Task: estimate the HSE06 hybrid DFT result for AgInTeSe [Pc] (P1 chemical order, 50% hetero-pairs).
Answer: energy relative to the I212121 ordering 5.172 meV/atom

Task: estimate the SevenNet-l3i5+D3(BJ) (machine-learned potential) result for CuAlSSe [Cc] (P1 chemical order, 67% hetero-pairs).
Answer: energy relative to the I212121 ordering -4.611 meV/atom